Simulation summary

1. Ba2NF (#166), 8 GPa: PET-OMAD-S (machine-learned potential) V/N 19.8 A^3/atom